With DFT-r2SCAN, we obtain for monoclinic Mg$_6$SSe$_5$ (C2/m) a mean phonon frequency ⟨ω⟩ for Mg atoms of 204 cm^-1, a mean phonon frequency ⟨ω⟩ for Se atoms of 135 cm^-1 and a mean phonon frequency ⟨ω⟩ for S atoms of 208 cm^-1. Calculations on ZrS (P4/nmm) with DFT-r2SCAN yield a mean phonon frequency ⟨ω⟩ for Zr atoms of 138 cm^-1 and a mean phonon frequency ⟨ω⟩ for S atoms of 260 cm^-1.